DFT results

Formula	Space group	Case	Method	Remark	E_surf [J/m²]
TaNbCTe(100)	#44	6.4 Å thick layer	GGA-PBE	-	0.79
LiAsSe2	Cc	(010) surface, 13.5 Å film	r²SCAN+D3(BJ)	doubtful: it includes the strain energy of another functional's geometry	0.31
MgHf2N3I	P4/mmm	(110) surface, 11.2 Å film	DFT-LDA	doubtful: it includes the strain energy of another functional's geometry	1.09
LaScAl2O6	Imm2	(100) surface, 5.3 Å film	GGA-PBE	doubtful: the cells may differ in a second way, such as a distortion that only some of them made, so their differences needn't come from the stated change	0.98
NiAl₅(001)	#10	19.7 Å thick layer	GGA-PBEsol	doubtful: the cells may differ in a second way, such as a distortion that only some of them made, so their differences needn't come from the stated change	0.91
wurtzite InN	P63mc	(10-10) surface, 6.1 Å film	SevenNet-0 (machine-learned potential)	-	1.06
ZrTaC₂(110)	#123	4.6 Å thick layer	DFT-LDA	doubtful: it includes the strain energy of another functional's geometry	2.17
Cr3GeN	P-421m	(100) surface, 7.9 Å film	PET-MAD-S 1.6 (machine-learned potential)	-	2.41
InAlSb₂(112̄0)	#156	6.7 Å thick layer	GGA-PBEsol	-	0.48
Ta2WSi6	C222	(001) surface, 13.1 Å film	r²SCAN	doubtful: it includes the strain energy of another functional's geometry	2.34
CoPd(101̄0)	#164	9.1 Å thick layer	DFT-LDA	-	2.07
alpha-molybdenum diboride(112̄0)	#191	10.6 Å thick layer	GGA-PBEsol	-	2.52